DFT results

## lead magnoniobate (P-3m1, trigonal)
DFT-PBE results
formation energy: -2.1 eV/atom

## inverse perovskite LiSrH3 (Pm-3m)
PET-OMat-S (machine-learned potential) results
formation energy: -0.5 eV/atom

## Mg2Zn2SSe3 (Pm)
SevenNet-l3i5 (machine-learned potential) results
formation energy: -1.0 eV/atom

## In2GaP3 (I-4m2, tetragonal)
DFT-PBEsol results
formation energy: -0.2 eV/atom

## Pb2Si2CGe3 (Amm2, orthorhombic)
rSCAN results
remark: doubtful: it includes the strain energy of another functional's geometry
formation energy: 0.3 eV/atom

## Ag2PbGeS4 (C2/m, monoclinic)
PET-OMat-S (machine-learned potential) results
formation energy: -0.2 eV/atom
experiment: Ag2PbGeS4 (phase not stated): formation enthalpy = -303.6 kJ/mol (298 K, saturated solid solution based on the compound, extrapolated from 240-290 C, EMF)

## NiCu7 (C2/m, monoclinic)
DFT (LDA) results
formation energy: 0.0 eV/atom

## MnZnS2 (Cm, monoclinic)
PET-OMat-S (machine-learned potential) results
formation energy: -0.7 eV/atom

## NbTa2ReSe8 (P3m1, trigonal)
rev-vdW-DF2 results
formation energy: -0.7 eV/atom

## jacutingaite (Pt2HgSe3)
DFT-PBE results
remark: doubtful: it includes the strain energy of another functional's geometry
formation energy: -0.3 eV/atom

## Sc2SnO5 (Cmcm, orthorhombic)
DFT-PBEsol results
formation energy: -2.9 eV/atom

## ordered MoS1.5Te0.5 (Ima2, orthorhombic)
DFT-PBEsol results
remark: doubtful: it includes the strain energy of another functional's geometry
formation energy: -0.6 eV/atom